compound, symmetry, case, method, remark, defect formation energy [eV]
TaWSi2C4, P3m1, "neutral C vacancy (next to 3 Ta and 1 W), 32-atom cell, from the pure elements", DFT (PBEsol), doubtful: it includes the strain energy of another functional's geometry, 0.54